Simulation summary

According to HSE06, a (0001)-oriented film of NbCo3 (about 14 Å thick, with Ir for the outermost Co) has a N(E) within ~0.2 eV of EF of 0.499 states/eV per atom.
According to HSE06, the (10-10) surface of CoAl6Ge2 (space group P-62m) (17.2 Å film) has a N(E) within ~0.2 eV of EF of 0.214 states/eV per atom.
According to PBEsol, the (0001) surface of Ru2Co5 (space group R-3m) (14.2 Å film) has a N(E) within ~0.2 eV of EF of 1.447 states/eV per atom, a spin polarisation near the Fermi level of -35.34 % and a maximum local spin moment of 1.726 μB.
At the SOGGA level, LaNiRuGe2 (space group I-4m2) shows a N(E) within ~0.2 eV of EF of 0.590 states/eV per atom.